[HSE06 on r²SCAN+rVV10 geometries] Hf0.5Zr0.5O2 (Pca2₁) doped with Ce at 6.25% of the cation sublattice, (001) epitaxial film, biaxial strain of 0%, alloy modelled by one Hf15Zr15Ce2O64 SQS, spatially uniform switching where the spacer layers turn polar and the polar layers turn into spacers (remark: not checked against measurements): switching barrier = 50.6 meV per formula unit
[r²SCAN] In-doped wurtzite GaN with In on 41.7% of cation sites, fully relaxed, one Ga28In20N48 SQS, lowest unconstrained polarization switching pathway found for 48 f.u. (remark: not checked against measurements): switching barrier = 102.4 meV per formula unit
[r²SCAN+rVV10] Mg-doped wurtzite ZnO with Mg on 50% of cation sites, (0001) thin film, +3% epitaxial strain, one Zn24Mg24O48 SQS supercell, lowest unconstrained path found for ferroelectric switching of 48 f.u. (remark: not checked against measurements; its saddle is one of uniform reversal): switching barrier = 23.5 meV per formula unit
[r²SCAN+rVV10] HfO2 in the polar orthorhombic Pca2_1 structure with La replacing 6.25% and Ce replacing 3.12% of the cations, charge-balanced by vacancies on 1.56% of the O sites, fully relaxed, one Hf29La2CeO63 SQS, lowest unconstrained polarization switching pathway found for 32 f.u. (remark: not checked against measurements; the saddle is unconfirmed): switching barrier = 37.7 meV per formula unit
[LDA] Sc-doped wurtzite GaN with Sc on 33.3% of cation sites, (0001) thin film, -3% epitaxial strain, one Ga32Sc16N48 SQS supercell, lowest unconstrained path found for ferroelectric switching of 48 f.u. (remark: not checked against measurements): switching barrier = 95.2 meV per formula unit
[r²SCAN] Sc,Ta-codoped polar orthorhombic Hf0.5Zr0.5O2 (Pca2₁) with 3.12% Sc and 3.12% Ta on the cation sites, no applied stress, one quasirandom Hf15Zr15ScTaO64 supercell, single-domain homogeneous reversal by way of the T phase (P4_2/nmc) (remark: not checked against measurements): switching barrier = 62.1 meV per formula unit, energy of the reversed state relative to the start, with the dopants left in place = 0.3 meV per formula unit, spontaneous polarization (half the charge switched along c) = 51.9 μC/cm²
[GGA-PBEsol] polar orthorhombic (Pca21) HfO2 with V on 3.12% of the cation sites and N on 1.56% of the anion sites, stress-free, one quasi-random Hf31VO63N cell, uniform polarization reversal through the tetragonal structure (remark: not checked against measurements; the tetragonal structure is distorted): switching barrier = 76.2 meV per formula unit, energy of the reversed state relative to the start, with the dopants left in place = 1.7 meV per formula unit, spontaneous polarization (half the charge switched along c) = 52.3 μC/cm²
[r²SCAN+rVV10] wurtzite AlN with Gd on 33.3% of the cation sites, stress-free, one quasi-random Al32Gd16N48 cell, lowest unconstrained path found for polarization reversal in 48 formula units (remark: not checked against measurements): switching barrier = 25.6 meV per formula unit
[HSE06 on r²SCAN+rVV10 geometries] Y,Nb-codoped polar orthorhombic ZrO2 (Pca2₁) with 12.5% Y and 12.5% Nb on the cation sites, σ = 0, Zr24Y4Nb4O64 SQS (one configuration), homogeneous P reversal through Pbcm, O anions traversing the metal planes (remark: not checked against measurements): switching barrier = 146.2 meV per formula unit
[r²SCAN+rVV10] wurtzite-type AlN with zinc substituted on 8.33% and silicon on 8.33% of the cation sites, uniform switching path through layered-hexagonal, (0001) film, ε_biax = -2%, one quasirandom Al40Zn4Si4N48 cell (remark: not checked against measurements): switching barrier = 611.3 meV per formula unit, energy of the reversed state relative to the start, with the dopants left in place = 0.8 meV per formula unit, spontaneous polarization (half the charge switched along c) = 146.1 μC/cm²
[GGA-PBEsol] polar orthorhombic (Pca21) Hf0.5Zr0.5O2 with Pb on 9.38% of the cation sites and compensating vacancies on 4.69% of the O sites, stress-free, one quasi-random Zr15Hf14Pb3O61 cell, uniform polarization reversal with the polar and spacer layers swapping roles (remark: not checked against measurements): switching barrier = 48.6 meV per formula unit, energy of the reversed state relative to the start, with the dopants left in place = 44.7 meV per formula unit, spontaneous polarization (half the charge switched along c) = 41.3 μC/cm²
[r²SCAN+rVV10] wurtzite GaN with Lu on 25% of the cation sites, stress-free, one quasi-random Ga36Lu12N48 cell, uniform polarization reversal through the layered hexagonal structure (remark: not checked against measurements): switching barrier = 297.7 meV per formula unit, energy of the reversed state relative to the start, with the dopants left in place = 6.5 meV per formula unit, spontaneous polarization (half the charge switched along c) = 117.2 μC/cm²
[LDA] Sc-doped wurtzite GaN with Sc on 50% of cation sites, (0001) thin film, -2% epitaxial strain, one Ga24Sc24N48 SQS supercell, lowest unconstrained path found for ferroelectric switching of 48 f.u. (remark: not checked against measurements): switching barrier = 77.6 meV per formula unit
[GGA-PBEsol] polar orthorhombic (Pca21) ZrO2 with Sr on 6.25% of the cation sites and compensating vacancies on 3.12% of the O sites, fully relaxed, one Zr30Sr2O62 SQS, lowest unconstrained polarization switching pathway found for 32 f.u. (remark: not checked against measurements): switching barrier = 24.4 meV per formula unit
[r²SCAN+rVV10] polar orthorhombic (Pca21) ZrO2 with Co on 3.12% of the cation sites and compensating vacancies on 1.56% of the O sites, no applied stress, Zr31CoO63 quasirandom supercell (one configuration), homogeneous reversal via polar-spacer layer interchange (remark: not checked against measurements): switching barrier = 41.6 meV per formula unit, energy of the reversed state relative to the start, with the dopants left in place = 20.2 meV per formula unit, spontaneous polarization (half the charge switched along c) = 50.2 μC/cm²
[GGA-PBEsol] polar o-HfO2 (Pca2_1) with a cation sublattice that is 6.25% Mo and 3.12% vacant, the vacancies compensating the Mo, σ = 0, Hf29Mo2O64 SQS (one configuration), homogeneous P reversal through Pbcm, O anions traversing the metal planes (remark: not checked against measurements): switching barrier = 153.2 meV per formula unit, energy of the reversed state relative to the start, with the dopants left in place = 3.5 meV per formula unit, spontaneous polarization (half the charge switched along c) = 68.2 μC/cm²
[r²SCAN] polar orthorhombic (Pca21) ZrO2 with La on 6.25% of the cation sites, Ce on 3.12% of the cation sites and compensating vacancies on 1.56% of the O sites, stress-free, one quasi-random Zr29La2CeO63 cell, uniform polarization reversal with the polar and spacer layers swapping roles (remark: not checked against measurements): switching barrier = 31.8 meV per formula unit, energy of the reversed state relative to the start, with the dopants left in place = 15.9 meV per formula unit, spontaneous polarization (half the charge switched along c) = 42.1 μC/cm²
[LDA] Gd,Ta-codoped polar orthorhombic HfO2 (Pca2₁) with 3.12% Gd and 3.12% Ta on the cation sites, fully relaxed, one Hf30GdTaO64 SQS, lowest unconstrained polarization switching pathway found for 32 f.u. (remark: not checked against measurements): switching barrier = 57.7 meV per formula unit
[HSE06 on r²SCAN+rVV10 geometries] polar orthorhombic (Pca21) Hf0.5Zr0.5O2 with Gd on 6.25% of the cation sites and compensating vacancies on 1.56% of the O sites, (111) thin film, +3% epitaxial strain, one Hf15Zr15Gd2O63 SQS supercell, lowest unconstrained path found for ferroelectric switching of 32 f.u. (remark: not checked against measurements): switching barrier = 14.0 meV per formula unit
[r²SCAN+rVV10] Hf0.5Zr0.5O2 in the polar orthorhombic Pca2_1 structure with Y replacing 6.25% and Ce replacing 3.12% of the cations, charge-balanced by vacancies on 1.56% of the O sites, no applied stress, Zr15Hf14Y2CeO63 quasirandom supercell (one configuration), homogeneous reversal via polar-spacer layer interchange (remark: not checked against measurements): switching barrier = 44.8 meV per formula unit, energy of the reversed state relative to the start, with the dopants left in place = 20.9 meV per formula unit, spontaneous polarization (half the charge switched along c) = 46.3 μC/cm²
[HSE06 on r²SCAN+rVV10 geometries] polar orthorhombic (Pca21) ZrO2 with Y on 12.5% of the cation sites and compensating vacancies on 3.12% of the O sites, with the dopants filling adjacent cation planes in turn, normal to the polar phase's b axis, stress-free, Zr28Y4O62 cell, lowest unconstrained path found for polarization reversal in 32 formula units (remark: not checked against measurements; the polar phase is strongly distorted): switching barrier = 7.2 meV per formula unit
[r²SCAN+rVV10] polar o-ZrO2 (Pca2_1) with a cation sublattice that is 12.5% Nb and 3.12% vacant, the vacancies compensating the Nb, no applied stress, one quasirandom Zr27Nb4O64 supercell, single-domain homogeneous reversal by way of the T phase (P4_2/nmc) (remark: not checked against measurements; the tetragonal structure is distorted): switching barrier = 41.8 meV per formula unit, energy of the reversed state relative to the start, with the dopants left in place = 4.9 meV per formula unit, spontaneous polarization (half the charge switched along c) = 54.8 μC/cm²
[r²SCAN+rVV10] Hf0.5Zr0.5O2 (Pca2₁) doped with Ge at 6.25% of the cation sublattice, fully relaxed, one Hf15Zr15Ge2O64 SQS, lowest unconstrained polarization switching pathway found for 32 f.u. (remark: not checked against measurements; the saddle is unconfirmed): switching barrier = 15.5 meV per formula unit
[r²SCAN+rVV10] B-doped wurtzite GaN with B on 4.17% of cation sites, fully relaxed, one Ga46B2N48 SQS, lowest unconstrained polarization switching pathway found for 48 f.u. (remark: not checked against measurements): switching barrier = 114.8 meV per formula unit